compound	symmetry	system	method	ionization potential (IP) [eV]
CuInTe2 (copper indium ditelluride)	P-4m2	atomically thin sheet, 1-layer-thick film	r2SCAN+D3(BJ)	4.82
ZrOSe(100) surface	P4/nmm	film 9.1 angstroms in thickness	HSE06@PBE	5.67